DFT results

Compound; Space group; Case; Theory; Remark; Result
antifluorite Be2C; -; evaluated at temperature T = 300 K; DFT-r2SCAN; -; "median free path of the heat carriers 61 nm; v_median of heat-carrying phonons 8.6 km s⁻¹; median phonon lifetime (heat-carrying modes) 6.8 ps"
FNb3O7; Cm; -; DFT-r2SCAN; -; "electron polaron coupling constant α 2.27; electron polaron binding energy 193 meV; electron polaron effective mass 1.7 m_0; average longitudinal optical (LO) phonon energy 83 meV"
AgS8Sc5; F-43m; -; DFT-r2SCAN; -; "√⟨u²⟩ per Cartesian component for Ag at 0 K 0.047 Å; √⟨u²⟩ per Cartesian component for Sc at 0 K 0.049 Å; √⟨u²⟩ per Cartesian component for S at 0 K 0.052 Å"
Cu2HgSSe3Si; Cm; -; r2SCAN + SOC; The undoped crystal's own electrons and holes change the coefficient by 10 μV/K or more up to 10¹⁹ per cm³ at 600 K and up to 10²⁰ at 900 K, and the second set's often at heavier doping and lower temperature too. Those values, of which some even have their sign reversed, hang on the gap, and on giving electrons and holes the same relaxation time. r2SCAN usually makes a gap too narrow. HSE06 gives these bands a gap of 1.05 eV; "undoped Seebeck coefficient at room temperature -416 uV/K; undoped Seebeck coefficient at 600 K -202 uV/K; undoped Seebeck coefficient at 900 K -149 uV/K"